First-principles data

* InPd₇P₂Te₂ [I4/mmm, No. 139]: DFT (r2SCAN) 400–700 nm absorption cross section per volume of a sphere in water in the small-particle limit 17 μm²/μm³, 700–1350 nm absorption cross section per volume of a sphere in water in the small-particle limit 2.9 μm²/μm³
* lithium silver germanide (Li₃Ag₂Ge₃) [Pn3̄m, No. 224]: DFT (r2SCAN) 400–700 nm absorption cross section per volume of a sphere in water in the small-particle limit 17 μm²/μm³, 700–1350 nm absorption cross section per volume of a sphere in water in the small-particle limit 2.8 μm²/μm³